{"compound": "monoclinic ordered Sn0.5Si0.5Se2", "space_group": "C2, no. 5", "system": "-4.5% biaxial strain in the (010) plane", "method": "DFT-PBEsol", "strain energy per atom [meV atom⁻¹]": 8.263, "half-trace of the in-plane stress tensor (compression negative) [GPa]": -0.932}
{"compound": "GaBP2", "space_group": "P3m1", "system": "+1% biaxial strain in the (0001) plane", "method": "PET-OMat-S (machine-learned potential)", "strain energy per atom [meV atom⁻¹]": 2.242, "half-trace of the in-plane stress tensor (compression negative) [GPa]": 2.155}
{"compound": "orthorhombic LaTe6Y", "space_group": "Amm2, no. 38", "system": "+1% biaxial strain in the (001) plane", "method": "PBE+D3(BJ)", "strain energy per atom [meV atom⁻¹]": 2.788, "half-trace of the in-plane stress tensor (compression negative) [GPa]": 1.383}
{"compound": "tetragonal Ge3Mo5", "space_group": "I4/mcm, no. 140", "system": "-1.6% biaxial strain in the (001) plane", "method": "PET-MAD-S 1.6 (machine-learned potential)", "strain energy per atom [meV atom⁻¹]": 10.24, "half-trace of the in-plane stress tensor (compression negative) [GPa]": -6.973}
{"compound": "tetragonal INaSiSr2", "space_group": "P4mm, no. 99", "system": "+4.5% shear strain between [100] and [001]", "method": "PET-MAD-S 1.6 (machine-learned potential)", "strain energy per atom [meV atom⁻¹]": 0.865, "τ [GPa]": 0.127}
{"compound": "Sr2RuSnO6", "space_group": "I4/m", "system": "+1.6% biaxial strain in the (001) plane, other dimensions held", "method": "MACE-MPA-0 (machine-learned potential)", "strain energy per atom [meV atom⁻¹]": 6.163, "half-trace of the in-plane stress tensor (compression negative) [GPa]": 4.468}
{"compound": "monoclinic Ge4NiPdPt2", "space_group": "Pm, no. 6", "system": "-4.5% uniaxial strain along [001]", "method": "PET-OMat-S (machine-learned potential)", "strain energy per atom [meV atom⁻¹]": 10.40, "σ (uniaxial, tension positive) [GPa]": -4.517}
{"compound": "orthorhombic LuN3Sc2", "space_group": "Immm, no. 71", "system": "+2.4% uniaxial strain along [001]", "method": "WC", "strain energy per atom [meV atom⁻¹]": 7.832, "σ (uniaxial, tension positive) [GPa]": 8.648}
{"compound": "MgZnHf2O6", "space_group": "R3", "system": "-1.6% biaxial strain in the (0001) plane", "method": "PET-OMAD-S (machine-learned potential)", "strain energy per atom [meV atom⁻¹]": 6.966, "half-trace of the in-plane stress tensor (compression negative) [GPa]": -6.144}
{"compound": "monoclinic HMoTi", "space_group": "Cm, no. 8", "system": "-1.6% biaxial strain in the (100) plane", "method": "MACE-MPA-0 (machine-learned potential)", "strain energy per atom [meV atom⁻¹]": 5.862, "half-trace of the in-plane stress tensor (compression negative) [GPa]": -5.029}
{"compound": "IPPt", "system": "2D sheet, +4% biaxial strain in its plane", "method": "DFT-PBEsol", "strain energy per atom [meV atom⁻¹]": 27.41, "mean in-plane stress (σ_xx + σ_yy)/2 (negative in compression) [N/m]": 2.662}
{"compound": "2H-WSe2", "space_group": "P63/mmc", "system": "+1% biaxial strain in the (0001) plane", "method": "optB88-vdW", "strain energy per atom [meV atom⁻¹]": 2.790, "half-trace of the in-plane stress tensor (compression negative) [GPa]": 2.066}
{"compound": "orthorhombic ordered Ga0.25Al0.75As", "space_group": "Amm2, no. 38", "system": "+2.4% biaxial strain in the (100) plane", "method": "DFT-PBE", "strain energy per atom [meV atom⁻¹]": 11.58, "half-trace of the in-plane stress tensor (compression negative) [GPa]": 3.219}
{"compound": "hexagonal O4SiTi", "space_group": "P-6m2, no. 187", "system": "+0.5% uniaxial strain along [11-20]", "method": "DFT-PBE", "strain energy per atom [meV atom⁻¹]": 0.109, "σ (uniaxial, tension positive) [GPa]": 0.387}
{"compound": "tetragonal Ba2O6PbZr", "space_group": "I4/m, no. 87", "system": "+0.8% biaxial strain in the (001) plane", "method": "MACE-MPA-0 (machine-learned potential)", "strain energy per atom [meV atom⁻¹]": 1.387, "half-trace of the in-plane stress tensor (compression negative) [GPa]": 1.736}
{"compound": "monoclinic HfO8TiZr2", "space_group": "Cm, no. 8", "system": "+1.5% biaxial strain in the (010) plane", "method": "DFT-PBEsol", "strain energy per atom [meV atom⁻¹]": 5.600, "half-trace of the in-plane stress tensor (compression negative) [GPa]": 4.544}
{"compound": "monoclinic ordered W0.5Mo0.5Si2", "space_group": "C2/m, no. 12", "system": "+2% uniaxial strain along [100]", "method": "PET-OMat-S (machine-learned potential)", "strain energy per atom [meV atom⁻¹]": 6.724, "σ (uniaxial, tension positive) [GPa]": 7.794}
{"compound": "triclinic GeO8Si2Sn", "space_group": "P1, no. 1", "system": "+1.5% biaxial strain in the (001) plane", "method": "DFT-r2SCAN", "strain energy per atom [meV atom⁻¹]": 1.622, "half-trace of the in-plane stress tensor (compression negative) [GPa]": 1.347}
{"compound": "Ti4GeSi7", "space_group": "C2", "system": "-1.2% uniaxial strain along [010]", "method": "PET-MAD-S 1.6 (machine-learned potential)", "strain energy per atom [meV atom⁻¹]": 1.634, "σ (uniaxial, tension positive) [GPa]": -3.137}
{"compound": "rhombohedral ordered AlAs0.5Sb0.5", "space_group": "R3m, no. 160", "system": "+2% biaxial strain in the (11-20) plane", "method": "CHGNet 0.3.0 (machine-learned potential)", "strain energy per atom [meV atom⁻¹]": 2.434, "half-trace of the in-plane stress tensor (compression negative) [GPa]": 0.783}
{"compound": "monoclinic Cd6Hg2MgTe10Zn", "space_group": "Pm, no. 6", "system": "+2% biaxial strain in the (001) plane", "method": "DFT-PBE", "strain energy per atom [meV atom⁻¹]": 5.294, "half-trace of the in-plane stress tensor (compression negative) [GPa]": 1.235}
{"compound": "rock-salt LaP", "system": "+2.4% biaxial strain in the (001) plane", "method": "DFT-PBEsol", "strain energy per atom [meV atom⁻¹]": 17.05, "half-trace of the in-plane stress tensor (compression negative) [GPa]": 4.128}
{"compound": "cubic Laves phase Co2Nb", "system": "-0.75% biaxial strain in the (110) plane", "method": "PET-MAD-S 1.6 (machine-learned potential)", "strain energy per atom [meV atom⁻¹]": 1.743, "half-trace of the in-plane stress tensor (compression negative) [GPa]": -3.023}
{"compound": "GeSi5N8", "space_group": "R-3m", "system": "-3% biaxial strain in the (0001) plane", "method": "DFT-PBEsol", "strain energy per atom [meV atom⁻¹]": 40.12, "half-trace of the in-plane stress tensor (compression negative) [GPa]": -26.15}
{"compound": "cubic double perovskite Ba2NbO6Y", "system": "+5.4% shear strain between [110] and [001]", "method": "DFT-PBE", "strain energy per atom [meV atom⁻¹]": 8.219, "τ [GPa]": 3.635}
{"compound": "trigonal CaMg2Sb2", "space_group": "P-3m1, no. 164", "system": "+0.75% biaxial strain in the (0001) plane", "method": "PET-OMAD-S+D3(BJ) (machine-learned potential)", "strain energy per atom [meV atom⁻¹]": 0.940, "half-trace of the in-plane stress tensor (compression negative) [GPa]": 0.749}
{"compound": "rhombohedral Ag7CuO4", "space_group": "R-3m, no. 166", "system": "-2% biaxial strain in the (10-10) plane", "method": "DFT-PBE", "strain energy per atom [meV atom⁻¹]": 0.687, "half-trace of the in-plane stress tensor (compression negative) [GPa]": -0.283}
{"compound": "trigonal ordered W0.5Mo0.5N", "space_group": "P-3m1, no. 164", "system": "+1.5% uniaxial strain along [0001], other dimensions held", "method": "DFT-PBE", "remark": "doubtful", "strain energy per atom [meV atom⁻¹]": 5.269}
{"compound": "monoclinic C4Hf2NbTa", "space_group": "C2/m, no. 12", "system": "-1.5% biaxial strain in the (001) plane, other dimensions held", "method": "PET-OMat-S (machine-learned potential)", "strain energy per atom [meV atom⁻¹]": 11.50, "half-trace of the in-plane stress tensor (compression negative) [GPa]": -10.75}
{"compound": "corundum-type In2O3", "space_group": "R-3c", "system": "-1.6% biaxial strain in the (0001) plane", "method": "DFT-PBEsol", "strain energy per atom [meV atom⁻¹]": 6.773, "half-trace of the in-plane stress tensor (compression negative) [GPa]": -5.054}
{"compound": "L10 AgAu", "space_group": "P4/mmm, no. 123", "system": "+2% uniaxial strain along [100], other dimensions held", "method": "PET-OMat-S (machine-learned potential)", "strain energy per atom [meV atom⁻¹]": 2.959, "σ (uniaxial, tension positive) [GPa]": 2.591}
{"compound": "rhombohedral FeNi", "space_group": "R-3m, no. 166", "system": "+1.6% biaxial strain in the (0001) plane", "method": "DFT-PBE", "remark": "doubtful", "strain energy per atom [meV atom⁻¹]": 5.795}